DFT results

RPBE ΔSCF on r2SCAN+rVV10 geometries run on Mo(110)-(2×1) with 0.5 ML of O in threefold hollow sites, surface Mo atom (bonded to O and 10 Mo, and to Cl of the adsorbate; 1.1 Å below the adsorbate-free surface's top heavy atom) beside reacted HCl (split into Cl (on Mo) and H (on Mo)), adsorption density 0.89 nm⁻² (remark: other products may be lower) finished: Mo 3d5/2 binding energy (referenced to the Fermi level, calibrated to one measured line) = 228.06 eV, Mo 3d5/2 binding energy shift relative to the substrate peak = 0.17 eV